First-principles data

## orthorhombic Ti2Pt3Si4 (space group #64)
DFT (r2SCAN) results
volume: 14.8 Å³/atom

## orthorhombic Y4CoSn8 (space group #25)
DFT (r2SCAN) results
volume: 25.0 Å³/atom

## rhombohedral Hf2V3Mn (space group #166)
DFT (r2SCAN) results
volume: 16.2 Å³/atom

## La2PdCuGe4 (space group Amm2)
DFT (r2SCAN) results
volume: 20.6 Å³/atom

## Ba2Ni2Ge (space group R-3m)
r²SCAN+rVV10 results
volume: 27.3 Å³/atom

## Cs2KBi2Br9 (space group P-3m1)
r²SCAN+rVV10 results
volume: 37.4 Å³/atom

## tetragonal protactinium dicarbide (PaC2) (space group #139)
DFT (r2SCAN) results
volume: 13.3 Å³/atom

## monoclinic thallium(I) hydroxide (TlOH) (space group #4)
r²SCAN+rVV10 results
volume: 16.0 Å³/atom

## monoclinic chromium niobate (CrNbO4) (space group #12)
r²SCAN+U results
volume: 12.4 Å³/atom

## trigonal Cs3Sr(BO3)2 (space group #164)
DFT (r2SCAN) results
volume: 19.4 Å³/atom

## orthorhombic Cu3Te2S (space group #63)
DFT (r2SCAN) results
volume: 21.5 Å³/atom

## LaPd4Ga8 (space group I4/mmm)
DFT (r2SCAN) results
volume: 16.7 Å³/atom

## orthorhombic Sc8Ru2Sn (space group #44)
DFT (r2SCAN) results
volume: 21.4 Å³/atom

## monoclinic C7H7N5 (space group #14)
r²SCAN+rVV10 results
volume: 9.6 Å³/atom

## tetragonal TiNi6Ge (space group #123)
DFT (r2SCAN) results
volume: 11.2 Å³/atom

## NpI2Br2 (space group P2/m)
r²SCAN+rVV10 results
volume: 39.1 Å³/atom

## tetragonal Rb2ThI5Br (space group #107)
r²SCAN+rVV10 results
volume: 44.9 Å³/atom

## MgSe2O7 (space group P-1)
DFT (r2SCAN) results
volume: 15.0 Å³/atom

## orthorhombic Fe6GaAl5 (space group #65)
DFT (r2SCAN) results
volume: 12.8 Å³/atom

## orthorhombic TiRhP (space group #62)
DFT (r2SCAN) results
volume: 13.7 Å³/atom

## CeNi2B2C (space group I4/mmm)
DFT (r2SCAN) results
volume: 11.1 Å³/atom

## triclinic Cu2FeV3(PO4)6 (space group #1)
r²SCAN+U results
volume: 11.9 Å³/atom

## orthorhombic Hf4Ni3Ir (space group #25)
DFT (r2SCAN) results
volume: 16.6 Å³/atom

## tetragonal SrPt2CuGa (space group #119)
DFT (r2SCAN) results
volume: 19.4 Å³/atom